DFT results

Task: estimate the r2SCAN+SOC result for ordered Zr₀.₇₅Hf₀.₂₅O₂ (space group P4/mmm, No. 123) (at p = 4.5 GPa).
Answer: volume 10.8 Å³/atom

Q: What does r2SCAN give for N₅Sc₄Y (space group R-3m, No. 166)?
A: The energy of formation is -2.11 eV/atom.

Q: What does PBEsol give for O₆RuSr₂Ti (space group P4/mmm, No. 123) (+0.8% (001) biaxial strain)?
A: The volume is 12.0 Å³/atom.

Task: estimate the HSE06 result for FeHf₂LiO₆ (space group Amm2, No. 38) (remark: not the ground state).
Answer: largest spin moment on one atom 4.139 μB

Q: What does MACE-MPA-0 (machine-learned potential) give for AsGaSn₂Y₂ (space group Amm2, No. 38) (-0.8% strain applied along the [100] axis)?
A: The energy relative to the unstrained cell is 0.396 meV/atom and the uniaxial stress, positive in tension is -0.668 GPa.

Task: estimate the PET-OMat-S (machine-learned potential) result for FeNiPdPt (space group Pmmm, No. 47) (+0.75% (010) biaxial strain).
Answer: energy relative to the unstrained cell 1.032 meV/atom and mean in-plane stress, positive in tension 1.611 GPa

Q: What does PBE+U give for Hf₉MnO₂₀ (space group C2/m, No. 12)?
A: The volume is 12.4 Å³/atom.

Q: What does PBEsol give for B-phase O₂V (-2% strain applied along the [100] axis)?
A: The net moment is 0.33 μB/atom.